crystal & system & functional & remark & result \\
\hline
amorphous MoO3 with an OH density of 4.1 nm⁻², as a model of native Mo oxide & reaction Ru(tmm)(CO)3 → Ru(tmm)(CO)2* + CO (Ru(tmm)(CO)3 = tricarbonyl(trimethylenemethane)ruthenium) at a full inhibitor layer of pyridine (bound by pyridine → C5H4N* + H*; 2.0 per nm²), 1.46 nm² cell & r²SCAN+rVV10 & not checked against measurements; a structure isn't fully relaxed; its electronic state is in doubt; one patch of a glass that a learned potential made & activation barrier (from the adsorbed state) 1.80 eV \\
disordered RuO2 layer on Ru(0001), with 3.8 OH per nm² (a model of ruthenium's native oxide), carrying the product of O-H* + Mo(NMe2)4 → O-Mo(NMe2)3* + HNMe2 & reaction Mo(NMe2)3* + H2 → MoH(NMe2)2* + HNMe2, 1.57 nm² cell & optB88-vdW//r²SCAN+rVV10 & not checked against measurements; its electronic state is in doubt; one patch of a glass that a learned potential made; the precursor's own reaction is doubtful & activation barrier (from the adsorbed state) 2.17 eV; transition-state energy (relative to the separated reactants) 1.94 eV; reaction energy (from the separated reactants to the adsorbed products) 0.25 eV; reaction energy (from the separated reactants to the separated products) 1.21 eV; desorption energy of the gaseous product 0.96 eV \\
amorphous TiO2 with an OH density of 4.1 per nm², holding the product of O-H* + MoO2Br2 → O-MoO2Br* + HBr & reaction MoO2Br* + H2 → MoHOBr(OH)*, 1.46 nm² cell & optB88-vdW//r²SCAN+rVV10 & not checked against measurements; one patch of a glass that a learned potential made; the precursor's own reaction is doubtful & activation barrier (from the adsorbed state) 1.66 eV; transition-state energy (relative to the separated reactants) 1.54 eV; reaction energy (from the separated reactants to the adsorbed products) 0.12 eV \\
wurtzite CoO(0001) with 5.7 bridging OH per nm² (a model of native cobalt oxide) & reaction O-H* + Ru(PhEt)(Et-chd) → O-Ru(PhEt)(Et-chd·H)* (Ru(PhEt)(Et-chd) = (1-ethyl-1,4-cyclohexadiene)(ethylbenzene)ruthenium), 1.40 nm² cell & rev-vdW-DF2//r²SCAN+rVV10 & r2SCAN+rVV10 missed its lab check on barriers; a lower path may exist; crowded by its periodic images; this method nearly closes the oxide's gap & activation barrier (from the adsorbed state) 1.19 eV; transition-state energy (relative to the separated reactants) 0.37 eV \\
amorphous HfO2 with 6.7 OH per nm² & reaction O-[C3H9Si]* + Hf(OiPr)4 → O-Hf(OiPr)3* + [C3H9Si]OiPr (Hf(OiPr)4 = tetraisopropoxohafnium) at a full inhibitor layer of (dimethylamino)trimethylsilane (bound by SiMe3(NMe2) + H* → SiC3H9* + C2H7N; 2.5 per nm²), 1.19 nm² cell & HSE06-D3(BJ)//r²SCAN+rVV10 & not checked against measurements; crowded by its periodic images; one patch of a glass that a learned potential made & activation barrier (from the adsorbed state) 1.37 eV \\
GaN(0001), with OH on three in four of the top Ga atoms and H2O on the rest & reaction MoF6 → MoF5* + F*, 1.05 nm² cell & optB88-vdW//r²SCAN+rVV10 & r2SCAN+rVV10 missed its lab check on barriers; includes a surface proton's move; other bonds change too; the polar slab has an unscreened field; the saddle may be that of another motion; the slab has a lower form & activation barrier (from the adsorbed state) 1.20 eV \\
amorphous WO3 with 4.1 OH per nm² (a model of tungsten's native oxide), carrying the product of O-H* + Ru(tmm)(CO)3 → O-Ru(CO)3(tmm·H)* & reaction Ru(CO)3(tmm·H)* + H2 → RuH(CO)3(tmm·H)* + H* (with that H on an atom that held the fragment), 1.46 nm² cell & ωB97M-V//r²SCAN+rVV10 & not checked against measurements; one patch of a glass that a learned potential made & activation barrier (from the adsorbed state) 1.22 eV; transition-state energy (relative to the separated reactants) 1.13 eV \\
W(110) (clean surface) & reaction MoCl5 → MoCl5* (between the inhibitors) at a full inhibitor layer of pinacolborane (bound by HBpin → BC6H12O2* + ½ H2; 2.7 per nm²), 1.48 nm² cell & r²SCAN+rVV10 & not checked against measurements; the adsorbed precursor is ionized, so this holds only at about one per cell; the inhibitors move aside, over an unknown barrier; the top may be a constrained point on the way into the layer & activation barrier (from the adsorbed state) 1.07 eV \\